| crystal | symmetry | case | functional | remark | theoretical direct gap E_g,dir [eV] | experimental value |
|---|---|---|---|---|---|---|
| TiSiO4 | Cmmm | - | HSEsol | - | 2.600 | - |
| AsSbSe2Te | R3m | sheet, 3 layers | DFT (LDA) | - | 0.277 | - |
| Ge2SeTe | Pmc21 | sheet, 2 layers | DFT (LDA) | doubtful: the cells may differ in a second way, such as a distortion that only some of them made, so their differences needn't come from the stated change | 0.608 | - |
| ZnO | F-43m | - | HSE06@PBE | - | 2.445 | band gap 3.27 eV (zinc blende) |
| Al2PAs (11-20) | P3m1 | 9.9 Å thick film | HSE06@PBE | - | 2.531 | - |
| LiCuS2 | Pnnm | - | DFT-PBE | - | 0.949 | - |
| SnSSe | P3m1 | isolated sheet, 2 ML | PBE+D3 | - | 1.176 | - |
| KSnAs (10-10) | P63mc | 7.1 Å thick film | HSEsol | - | 1.053 | - |